formula & space group & case & theory & remark & D(E) averaged from about 0.4 eV below to about 0.4 eV above E$_F$ [states/eV per atom] \\
\hline
NiAl2 & P-3m1 & neutral H interstitial, 27-atom cell & r2SCAN+rVV10 & - & 0.378 \\
TaNbCN & #156 & - & r²SCAN & - & 0.497 \\
SnGe & #216 & substitutional Al impurity at the Sn site (Al$_{Sn}$), substituted fraction x = 1/16 & PBEsol & doubtful & 0.120 \\
Zr4CN3 & P4/mmm & neutral Zr vacancy (site 2 of 3), under +2.4% of biaxial strain in the (001) plane, 32-atom cell & LDA & - & 0.260 \\
pyrite-type palladium diselenide & - & substitutional Co impurity at the Pd site (Co$_{Pd}$), 12.5% Co doping & optB86b-vdW & - & 0.595 \\
Ti$_3$Nb$_2$N$_5$ & #139 & - & LDA & - & 0.404 \\
TaTiGe$_2$Si$_2$ & #22 & - & SCAN & - & 0.281 \\
LuCu$_5$ & #119 & neutral Lu vacancy (V$_{Lu}$), biaxial ε$_∥$ = -2% on (001), 24 atoms/cell & BLYP & - & 0.423 \\